First-principles data

compound	space group	case	method	result
Fe5Ni6Ge	Immm	-	LDA (VWN)	mean density of states in a window of roughly ±0.4 eV centred on EF 0.917 states/eV per atom; DOS spin polarization near EF -41.27 %; largest local magnetic moment (spin contribution) 2.599 μB
Sn₇S₅Se₂	C2/m, No. 12	lattice parameters set to Cd₇S₅Se₂ values	DFT-r2SCAN	mean density of states in a window of roughly ±0.4 eV centred on EF 0.113 states/eV per atom
Mo₄SnSTe₉	Cm, No. 8	-	DFT (LDA)	mean density of states in a window of roughly ±0.4 eV centred on EF 0.373 states/eV per atom
Zn3GaFeO6	R3m	on the lattice of Zn3InFeO6	EV93	mean density of states in a window of roughly ±0.4 eV centred on EF 0.291 states/eV per atom; DOS spin polarization near EF -49.47 %; largest local magnetic moment (spin contribution) 2.519 μB
Ti₃Bi₂Sb	Cmcm, No. 63	lattice parameters set to Hf₃Bi₂Sb values	DFT-r2SCAN	mean density of states in a window of roughly ±0.4 eV centred on EF 0.799 states/eV per atom
Ni₅Ag₃In₄	P3m1, No. 156	uniaxial [112̄0] strain of +4.5%, laterally clamped	DFT-r2SCAN	mean density of states in a window of roughly ±0.4 eV centred on EF 0.620 states/eV per atom; uniaxial stress (+ tensile, − compressive) 7.437 GPa
TaNbRu3	Cmcm	-	BEEF-vdW	mean density of states in a window of roughly ±0.4 eV centred on EF 0.722 states/eV per atom
La₃GeS₂	C2/c, No. 15	-	DFT-PBEsol	mean density of states in a window of roughly ±0.4 eV centred on EF 0.372 states/eV per atom; relative energy vs. Immm ordering -0.728 meV/atom
Hf₂Te	C2/m, No. 12	(001) plane strained biaxially by +1%	HSEsol	mean density of states in a window of roughly ±0.4 eV centred on EF 0.498 states/eV per atom
Hf₉Ta₂NbO₃	P3̄m1, No. 164	-1.5% [0001] uniaxial strain	DFT-PBEsol	mean density of states in a window of roughly ±0.4 eV centred on EF 0.670 states/eV per atom; energy difference ΔE with respect to the unstrained lattice 3.332 meV/atom; uniaxial stress (+ tensile, − compressive) -4.008 GPa
Pd₃Te₈	R3̄, No. 148	-	mTASK	mean density of states in a window of roughly ±0.4 eV centred on EF 0.468 states/eV per atom
ZrCr2Pd9	P4/mmm	-	DFT-r2SCAN	mean density of states in a window of roughly ±0.4 eV centred on EF 0.875 states/eV per atom; DOS spin polarization near EF 39.86 %; largest local magnetic moment (spin contribution) 3.454 μB
Zr3PtNiAgAl3	P-62c	-	DFT (LDA)	mean density of states in a window of roughly ±0.4 eV centred on EF 0.600 states/eV per atom
HfZr2Zn3	P4/mmm	-	optPBE-vdW	mean density of states in a window of roughly ±0.4 eV centred on EF 0.502 states/eV per atom
PdCo₃Au₃In₅	P3m1, No. 156	-	DFT-r2SCAN	mean density of states in a window of roughly ±0.4 eV centred on EF 0.473 states/eV per atom; DOS spin polarization near EF -24.92 %; largest local magnetic moment (spin contribution) 1.735 μB
Lu2Co3NiSi4	I212121	-	BEEF-vdW	mean density of states in a window of roughly ±0.4 eV centred on EF 0.649 states/eV per atom